Simulation summary

r²SCAN on r²SCAN+rVV10 geometries predicts that a surface Zr atom (bonded to 6 O, and to O of the adsorbate; 1.1 Å below the adsorbate-free surface's top heavy atom) beside reacted SOCl2 (split into ClOS (on O and Zr) and Cl (on Zr)) on clean m-ZrO₂(1̄11) (coverage 0.75 per nm²) (remark: other products may be lower) has a Bader charge of Zr (ground state) of 2.67 e and a Bader charge of Zr (with the core hole, counting its charge) of 2.71 e.